First-principles data

crystal  symmetry  functional  bulk modulus [GPa]
ZrZnAl2  P4/mmm  r²SCAN  112
Ca5Ni2As  I4/mcm  r²SCAN  41
GdCo3ZnB  P6/mmm  r²SCAN  140
AcMgPb  I4/mmm  PBEsol  45
LiAlTiO4  P4322  r2SCAN+U+rVV10  156
Nb2Pt  P42/mnm  r²SCAN  226
ScHfTi2Sb2  I4mm  r²SCAN  108
Ta7Mo5  Cmmm  r²SCAN  230
TaNb3  Fm-3m  r²SCAN  182
TiReSi  P-62m  r²SCAN  238
HfTi4Se10  P-3m1  r2SCAN+D4  33
Ti2VMo2  R-3m  r2SCAN+rVV10  176
Sc5Co2In4  Pbam  r²SCAN  83
V3TcB4  Pmm2  r²SCAN  302
SrNb2O6  P2_1/c  r²SCAN  120
TeF4  P2_12_12_1  r2SCAN+D4  14